hexagonal magnesium zirconium tin carbide MgZr₄SnC₂ in P6̄m2; r2SCAN; imaginary part of the interband dielectric function at 0.5 eV 63; imaginary part of the interband dielectric function at 0.75 eV 35; imaginary part of the interband dielectric function at 1 eV 24; imaginary part of the interband dielectric function at 1.25 eV 23; imaginary part of the interband dielectric function at 1.5 eV 18; imaginary part of the interband dielectric function at 2 eV 13
orthorhombic barium magnesium aluminum silicide Ba₂MgAlSi₂ in Ibam; r2SCAN; Fermi-level density of states 0.60 per eV per atom
tetragonal intermetallic GdCoAl₅ in P4/mmm; r2SCAN; V/N 17 Å³/atom
monoclinic actinium silver chloride AcAgCl₄ in C2/m; HSE06; theoretical band gap Eg 4.1 eV
BaPt2Cu3 in P6/mmm; r2SCAN; color coordinate L* 78; CIE 1976 a* coordinate -1; b* value 5; colour coordinate C* (CIELAB) 5
Ni9Zn2Ge in P4/mmm; r2SCAN; optical dielectric constant (real part, 633 nm) -12; imaginary part of the relative permittivity at 633 nm 22
hexagonal titanium tantalum aluminum carbide TiTaAlC in P6̄m2; r2SCAN; DOS at EF with SOC 0.34 per eV per atom; E_coh with spin-orbit coupling 6.58 eV/atom
rhombohedral calcium zirconium arsenide CaZrAs₂ in R3m; r2SCAN; imaginary part of the interband dielectric function at 0.5 eV 3.0; imaginary part of the interband dielectric function at 0.75 eV 6.9; imaginary part of the interband dielectric function at 1 eV 14; imaginary part of the interband dielectric function at 1.25 eV 24; imaginary part of the interband dielectric function at 1.5 eV 22; imaginary part of the interband dielectric function at 2 eV 7.4